PET-OMat-S (machine-learned potential) run on Al6As5Sb in Cm finished: bulk modulus = 65 GPa